{"formula": "(101) surface of α-cristobalite SiO2 with a single-silanol density of 4.9 nm⁻²", "case": "C atom (in C6H18N3Zr; bonded to 3 H and N; one of 6 alike) of the adsorbed product of the step O-H* + Zr(NMe2)4 → O-Zr(NMe2)3* + HNMe2, coverage 0.61 × 10¹⁴ cm⁻²", "xc": "HSE06 ΔSCF on r²SCAN+rVV10 geometries", "remark": "not checked against measurements; the product may have lower forms", "C 1s core-level binding-energy shift relative to C bonded to 3 H and N in gaseous Zr(NMe2)4, averaged over 8 such atoms [eV]": -0.22}
{"formula": "model 2 of an amorphous SiO2 film on amorphous InGaZnO4", "case": "Si atom (bonded to 3 O at 1.59 Å and 1 H at 1.64 Å; bonded to the added H; 5.7 Å into the amorphous SiO2 from the interface) at an O vacancy with added H (charge +1; 5.7 Å into the amorphous SiO2 from the interface) in a stack", "xc": "HSE06 ΔSCF", "remark": "atoms' shifts narrowly missed their lab check; one small model of the interface; the frozen core made Si's shifts 12% too large in test molecules", "core-level shift (CLS) of Si 2p from its mean binding energy inside the pristine (defect-free) amorphous SiO2 [eV]": 1.83}
{"formula": "beta-Ga2O3", "sg": "C2/m", "case": "Zr on Ga's site next to a vacancy of Ga, on the Ga site with 4 O neighbours at a mean 1.84 Å and the Ga site with 4 O neighbours at a mean 1.84 Å, net spin 2 μB at charge +2 and 1 μB at charge +1", "xc": "DD-r²SCAN", "remark": "the same atoms are lower as another defect; one charge is never the lowest (negative U); the pair isn't bound at some charges", "configuration coordinate displacement ΔQ for the +2/+1 transition [amu^½ Å]": 6.99, "largest atomic displacement between the +2 and +1 charge states [angstrom]": 0.69}
{"formula": "Ir", "sg": "Fm-3m, #225", "case": "randomly placed As atoms on Ir sites, defect-to-lattice-site ratio 12.0:100", "xc": "LDA on PBEsol geometries", "DOS at EF [states/(eV atom)]": 0.94}
{"formula": "SiH2Cl2* → SiHCl2* + H* step on Si-terminated t-WSi2(112) at a N(CH3)2 precoverage of 4.0 nm⁻²", "case": "A = 1.24 nm²", "xc": "optB88-vdW//rev-vdW-DF2", "remark": "the same calculation in rev-vdW-DF2 missed its lab check on clean surfaces' barriers; the barrier may be too high, as the path starts above the reactants' lowest state", "activation energy (Ea) relative to the adsorbed reactant state [eV]": 1.00, "reverse Ea relative to isolated adsorbed products [eV]": 1.58, "ETS relative to the gas-phase reactant [eV]": 0.54}
{"formula": "dissociation of adsorbed CH3CH2I into adsorbed CH2CH2I and H on Br-precovered Mo(110) (5.3 Br atoms per nm²)", "case": "A = 1.12 nm²", "xc": "harmonic transition-state theory on r²SCAN+rVV10//rev-vdW-DF2", "remark": "the same calculation in rev-vdW-DF2 missed its lab check on clean surfaces' barriers; the layer rearranges into a higher form than its reference, and a lower one may exist; the saddle is mainly another motion than the bond's breaking; further bonds break past the saddle", "log10(kf/s⁻¹) at 200 °C": 8.9, "log10(kf/s⁻¹) at 300 °C": 9.6, "log10(kf/s⁻¹) at 400 °C": 10.1}
{"formula": "Gd-doped polar orthorhombic HfO2 (Pca2₁) with Gd on 6.25% of cation sites and charge-compensating vacancies on 1.56% of O sites", "case": "εxx = εyy = +2% referred to the polar phase's (111) plane, this phase's own lowest-energy orientation, one SQS realization, Hf30Gd2O63", "xc": "PBEsol", "remark": "not checked against measurements", "total energy difference with respect to the Pca2_1 ferroelectric film [meV per formula unit]": 0.0}
{"formula": "Rh", "sg": "Fm-3m", "case": "in uniaxial strain normal to (110), lateral lattice held", "xc": "r2SCAN", "remark": "run without spin, though a magnetic state lies lower at the highest stress; past the first instability in r2SCAN", "true tensile stress at 48% strain [GPa]": 36.0, "true tensile stress at 51% strain [GPa]": 35.9, "true tensile stress at 54% strain [GPa]": 35.7, "true tensile stress at 57% strain [GPa]": 35.3}
{"formula": "c-Si", "case": "Ge–C complex (Ge_{Si}–C_{i}), M_tot = 0 μ_B at q = 0, M_tot = 1 μ_B at q = -1", "xc": "HSE06", "remark": "such energies were too low in their lab check", "vertical photoionisation energy for electron release from charge state -1 [eV]": 0.29, "vertical emission energy for recombination of a valence band hole with the defect in charge state -1 [eV]": 0.85, "vertical photoionisation energy for hole release from charge state 0 [eV]": 1.09}
{"formula": "short-circuited Cu/PbTiO3/Cu heterostructure (tetragonal P4mm film, all layers (001)-oriented)", "case": "16 cation planes thick, ending in TiO2 below and PbO above, fcc Cu strained to fit the film, abrupt single-domain model, polarized toward the top interface, at the interface that the polarization points toward", "xc": "r²SCAN+rVV10", "remark": "not checked against measurements; the electrode is strained by up to 8.7%", "areal density of contacts between lead in the film and copper in the electrode [per nm²]": 6.6, "length of the shortest contact between lead in the film and copper in the electrode [angstrom]": 2.57, "average Pb(film)–Cu(electrode) contact distance [angstrom]": 2.57}
{"formula": "Rh(CH2CHCH2)(CO)2* on Al/Rh-terminated RhAl(110) precovered with 15.8 Al*/nm²", "case": "A = 1.01 nm²", "xc": "r²SCAN+rVV10//rev-vdW-DF2", "remark": "the same calculation in rev-vdW-DF2 missed its lab check on clean surfaces; the surface itself rearranges", "adsorption energy E_ads (negative = bound) [eV]": -1.91}
{"formula": "non-crystalline In–Ga–Zn oxide with [In]:[Ga]:[Zn] = 1:4:1", "case": "In atom (neighbours O at 2.07, 2.09, 2.15, 2.25, 2.30, 2.35 and 2.50 Å; nearest metal Ga at 3.00 Å), pristine, quenched model 5", "xc": "r2SCAN", "remark": "not checked against measurements; a learned potential made the glass", "initial-state In 1s binding energy relative to the average for indium in the defect-free film [eV]": -0.50}
{"formula": "a-Ga-Zn-O (cation ratio Ga:Zn = 1:2)", "case": "O atom (neighbours Ga at 1.88 Å (which has 4 O), Zn at 1.97 Å (4 O), Zn at 2.02 Å (4 O), Zn at 2.42 Å (5 O)), quenched structure 7, no defects, broadening of 1 eV, energy axis shifted so the ZnO peak matches experiment", "xc": "LAK with a full core hole on r²SCAN geometries", "remark": "such values missed their lab check; a learned potential made the glass", "O K-edge absorption onset at a cross section of 0.25 Mb [eV]": 531.80, "normalized first moment of the O K-edge XAS spectrum over 528–548 eV [eV]": 538.38, "O K-edge XAS peak position (1st of 3 peaks) [eV]": 533.8, "O K-edge NEXAFS peak energy (2nd peak out of 3) [eV]": 536.4, "hν at O K-edge XAS peak 3 of 3 [eV]": 540.4}
{"formula": "a-In-Zn-O (cation ratio In:Zn = 2:1)", "case": "O atom (bonded to 3 In and 1 Zn; 2.86 Å from the defect) at an O vacancy holding one H (charge -1; as H on metal; the missing O was bonded to 3 In and 1 Zn; nearest metals In at 1.9 Å, In at 2.1 Å, In at 2.6 Å, Zn at 2.7 Å and In at 2.9 Å)", "xc": "LAK on r²SCAN geometries", "remark": "such values missed their lab check; a learned potential made the glass; it may ionize in a larger cell; metals trap two of the electrons, and in HSE06 such forms are almost never as stable as charge +1", "¹⁷O QCC (C_Q) [MHz]": -1.15}
{"formula": "BAs", "sg": "F-43m, #216", "case": "Ge on As's site at the B core of the 30° Shockley partial, Burgers vector 1/6⟨112⟩, line along ⟨110⟩, glide plane (111), core structure: glide set, with its core atoms paired along the line, one defect per 13.5 Å of line", "xc": "r2SCAN", "remark": "this method missed its lab check in Si; includes the potential of a charged line, which depends on the cell", "defect–dislocation binding energy at EF = EV + 0.11 eV, positive for attraction [eV]": 0.05, "defect–dislocation binding energy at EF = EV + 0.7 eV, positive for attraction [eV]": -0.05}
{"formula": "α-Al2O3", "sg": "R-3c, #167", "case": "N–Cu complex (N_{O}–Cu_{i}), charge +2, spin 1, about C1 symmetry, nucleus: O with 4 Al at 1.90 to 2.08 Å and 1 Cu at 2.01 Å, 2.01 Å from the atom with the most spin", "xc": "DD-PBE0 on HSE06 geometries", "Fermi contact hyperfine coupling a_iso of ¹⁷O [MHz]": -7.51, "anisotropic part b of the ¹⁷O hyperfine interaction (A∥ = a_iso + 2b) [MHz]": -4.48, "e²qQ/h for ¹⁷O [MHz]": 2.09, "N↑ − N↓ in the atom's Voronoi cell [electrons]": 0.038}
{"formula": "the reaction BH2N(C(CH3)(NCH3))(CH3)* → Me-amd* + BH2* on Ru(10-11)", "case": "Me-amd: N,N'-dimethylacetamidinate", "xc": "harmonic transition-state theory on optB88-vdW//rev-vdW-DF2", "remark": "the same calculation in rev-vdW-DF2 missed its lab check on barriers; a lower, chelated state may have been missed", "log10(kf/s⁻¹) at 200 °C": 1.9, "log10(kf/s⁻¹) at 300 °C": 4.0, "log10(kf/s⁻¹) at 400 °C": 5.4}
{"formula": "a single Sn adatom at a B step (with a triangular microfacet) of Cu(111)", "xc": "transition-state theory on PBEsol with r²SCAN+rVV10's prefactor", "remark": "the same calculation in r2SCAN+rVV10 missed its lab check on barriers", "rate constant k(25 °C) per path for descent of the step by hopping [s⁻¹]": 330, "rate constant k(100 °C) per path for descent of the step by hopping [s⁻¹]": 27000, "rate constant k(250 °C) per path for descent of the step by hopping [s⁻¹]": 4.1e+06, "rate constant k(400 °C) per path for descent of the step by hopping [s⁻¹]": 6.6e+07}
{"formula": "amorphous In-Ga oxide (In:Ga = 1:5)", "case": "O atom (bonded to 3 Ga; to 2 Ga without the defect; 2.45 Å from the defect) at interstitial H (charge -1; as H on metal; nearest metals Ga at 1.6 Å, Ga at 2.3 Å, Ga at 2.4 Å, Ga at 2.9 Å and In at 3.2 Å)", "xc": "LAK on r²SCAN geometries", "remark": "such values missed their lab check; a learned potential made the glass; usually not the lowest form at this charge", "¹⁷O QCC (C_Q) [MHz]": 5.78}
{"formula": "a-In-Ga-O (cation ratio In:Ga = 1:2)", "case": "In atom (bonded to 5 O at 2.06 to 2.29 Å), pristine, quenched model 5", "xc": "LAK on r²SCAN geometries", "remark": "such values missed their lab check, which had only other elements; a learned potential made the glass", "¹¹⁵In NQCC (C_Q) [MHz]": -253}
{"formula": "amorphous In-Zn oxide (In:Zn = 1:2)", "case": "In atom (bonded to 6 O at 2.08 to 2.31 Å), defect-free, quenched sample 5", "xc": "LAK on r²SCAN geometries", "remark": "such values missed their lab check, which had only other elements; a learned potential made the glass", "¹¹⁵In NQCC (C_Q) [MHz]": 196}
{"formula": "HfCl4(C2H4) → HfCl4 + C2H4 (gas phase)", "xc": "CCSD(T)//ωB97X-D3(BJ)", "remark": "not checked against measurements", "bond dissociation energy at 0 K [eV]": 0.17}
{"formula": "hexagonal La2O3(0001) with no adsorbates", "case": "etch step F2(g) → F (on 2 La and 1 O) + F (on 3 La), with the surface's La-O formed (F2 breaking its F-F bond), in-plane cell area of 1.20 nm²", "xc": "r²SCAN+rVV10", "ZPE correction to ΔE_rxn (product relative to separated reactants) [eV]": 0.04}
{"formula": "scission of surface-bound RuCl(CO) into surface-bound RuCl and CO on the Al/Ru termination of RuAl(110)", "xc": "r²SCAN+rVV10//rev-vdW-DF2", "remark": "this method puts whole depositions too far uphill; the slab's lower magnetic state isn't used", "reaction energy at infinite separation of the adsorbed species [eV]": -0.16}